DFT results

triclinic BiTaO4 by DFT-r2SCAN → hole effective mass at 22 degrees from the crystallographic c direction 0.77 m_0, hole effective mass mh* at 21° from [100] 1.7 m_0, effective mass of holes at 7° to the ac-plane normal 14 m_0
TaNiS5 [Cmcm, orthorhombic] by r2SCAN+rVV10 (remark: metallic, and in good metals electrons carry most of the heat) → B/G ratio 2.22, vl 3.80 km s⁻¹, shear wave velocity 2.02 km s⁻¹, mean sound velocity vm 2.26 km s⁻¹, ΘD 254 K, glass limit of κ_lat 0.62 W/m-K
Ca2AgUS5 [Cmc21, orthorhombic] by DFT-r2SCAN → me* (DOS) 9.1 m_0, Nc at 300 K 6.9e+20 cm^-3, separation between the lowest conduction band and the next one of the same spin 0.00 eV, hole effective mass 3.5 m_0, valence band DOS mass 5.6 m_0, 300 K effective density of valence-band states NV 3.3e+20 cm^-3
K2MnCl4F2 [C2/m] by r2SCAN+U shifted to the HSE06 gap → refractive index at 589 nm nearly parallel to a* 1.67, refractive index at 589 nm at 7° to the c axis 2.09, refractive index along the b axis at 589 nm 2.11
HgP2 [P63/mmc, hexagonal] by r2SCAN+rVV10 → ΔEf 0.0 eV per atom
IrB3 [P63/mmc, hexagonal] by DFT-r2SCAN → average partial charge on iridium by Bader partitioning -0.04 e, average partial charge on boron by Bader partitioning 0.01 e
Pm2Cl3 [C2/m, monoclinic] by r2SCAN+rVV10 → electron effective mass along b 0.97 m_0, conduction-band effective mass at 11° from the normal to the (001) plane 1.6 m_0, electron effective mass at 11° from the a axis 5.4 m_0
Fe2NiRh [Pmmm] by DFT-r2SCAN → closest Fe–Ni contact distance 2.51 angstrom, closest Fe–Rh contact distance 2.58 angstrom
Ag2(NO3)Br [Pnma, orthorhombic] by DFT-r2SCAN → closest N–O contact distance 1.25 angstrom, closest Ag–O contact distance 2.63 angstrom, closest Ag–Br contact distance 2.67 angstrom
SrAg2NpCl8 [P-1, triclinic] by r2SCAN+rVV10 → magnetization 0.11 T
orthorhombic Bi2Se3 [Pnma, orthorhombic] by r2SCAN+rVV10 → average electron effective mass 0.43 m_0 [expt.: Bi2Se3 (trigonal, R-3m): electron mass = 0.15 m_e (density-of-states)]
TaC2H6SeCl5 [Cmc21] by r2SCAN+rVV10 shifted to the HSE06 gap → absorption threshold for vertical transitions at α = 1 μm⁻¹ 3.29 eV, computed onset energy in excess of the band gap Eg 0.06 eV, absorption threshold for vertical transitions at α = 10 μm⁻¹ 3.40 eV, direct contribution to the absorption coefficient at 589 nm 0.00 per μm, theoretical maximum power conversion efficiency of a 0.5 μm thick solar cell from direct absorption 2.2 %
ScHfBi [I4/mmm] by DFT-r2SCAN → bulk modulus K 85 GPa
TiNiIr [P63/mmc, hexagonal] by DFT-r2SCAN → N(EF) including spin-orbit coupling 0.59 per eV per atom, cohesive energy including spin-orbit coupling 5.92 eV per atom
Zr3AlGe5 [Amm2, orthorhombic] by DFT-r2SCAN → worst-axis ρ0λ 80.6 ×10⁻¹⁶ Ω m²
AcOI [P4/nmm] by r2SCAN+rVV10 → number of electrons in occupied 6d states per Ac atom 1.3, occupied Ac 6d band centre relative to the VBM -2.15 eV, number of electrons in occupied 5f states per Ac atom 0.5, occupied Ac 5f band centre relative to the VBM -1.59 eV, number of electrons in occupied 2p states per O atom 4.6, occupied O 2p band centre relative to the VBM -1.77 eV
C8H6CuN3 [P21/c] by r2SCAN+rVV10 → ΔEf 0.0 eV per atom
K2CaCu2Cl6 [C2/m, monoclinic] by r2SCAN with spin–orbit coupling → valence-band spin splitting 0.00 meV, valence-band spin-splitting coefficient α 0.00 eV Å, spin splitting ΔCB 0.00 meV, spin-splitting coefficient αCB 0.00 eV Å
FeNiPd4 [Cmmm, orthorhombic] by DFT-r2SCAN → slope of ln(magnetic moment) vs. ln(volume) 0.11, modulus of hydrostatic compression 185 GPa
Zr2TiBi [P4/mmm, tetragonal] by DFT-r2SCAN → unscreened Drude ħω_p 2.13 eV, lowest plasmon energy 16.82 eV, total solar absorptance of an opaque surface 46 %, daylight transmission at 10 nm thickness 19 %, hyperbolic bandwidth 0.00 eV, mean imaginary part of the interband dielectric function from 800 to 2500 nm 29
CuCm2(SO4)2(TeO3)2 [P-1, triclinic] by r2SCAN+U → number of electrons in occupied 5s states per Te atom 1.4, occupied Te 5s band centre relative to the VBM -8.06 eV, number of electrons in occupied 5p states per Te atom 1.9, occupied Te 5p band centre relative to the VBM -4.09 eV, number of electrons in occupied 3p states per S atom 1.2, occupied S 3p band centre relative to the VBM -6.61 eV
Rb4LiZn3F12 [Im-3m, cubic] by DFT-HSE06 → computed energy gap for one spin direction 7.84 eV
Y6Si2BiSe3 [C2/m] by r2SCAN+rVV10 → plasma energy ħω_p 3.01 eV, Fermi-surface rms average of vF 6.83 ×10⁵ m/s, product of electrical resistivity ρ and carrier mean free path λ 38.2 ×10⁻¹⁶ Ω m², minimum plasma frequency 2.61 eV, largest principal value of ωp 3.37 eV, resistivity–mean free path product along the best axis 31.9 ×10⁻¹⁶ Ω m²
K3MnCl5 [I4/mcm, tetragonal] by DFT-HSE06 → computed min. direct gap 5.70 eV